gaseous MoF5(NiPr2) (name: (diisopropylamido)pentafluoromolybdenum) was studied in ωB97M-V//ωB97X-D3(BJ) (remark: the ion is at best metastable), where its change in the cation's energy on relaxing from the neutral's geometry equals -0.88 eV. Within ωB97M-V//ωB97X-D3(BJ), gaseous SbMe2(NiPr2) (name: (diisopropylamido)dimethylantimony) (remark: the ion is at best metastable) is found to have a change in the cation's energy on relaxing from the neutral's geometry of -0.37 eV. Within ωB97M-V//ωB97X-D3(BJ), gaseous S(OiPr)2 (name: diisopropoxosulfur) is found to have a change in the cation's energy on relaxing from the neutral's geometry of -0.69 eV. Within ωB97M-V//ωB97X-D3(BJ), gaseous WCl5(NMe3) (name: pentachloro(trimethylamine)tungsten) is found to have a change in the cation's energy on relaxing from the neutral's geometry of -0.20 eV and a change in the anion's energy on relaxing from the neutral's geometry of -0.32 eV.